* Mg₂AsI₃Br₄ [P3̄]: HSE06 theoretical direct gap E_g^dir 3.36 eV, bandgap calculated with spin–orbit coupling (SOC) 3.09 eV, mass density 3.52 g/cc, E_hull (compound itself excluded from the hull) 1 meV per atom